Calculated properties

Calculations on the Ni(111)–LiYF$_4$(112) interface with r2SCAN+rVV10 (remark: this method failed a lab check: a work of adhesion's change between two substrates) yield a work of separation of 0.60 J m⁻², a work of adhesion W$_{ad}$ (at most 2γ_metal) of 0.60 J m⁻² and a Young–Dupré contact angle of 139 °.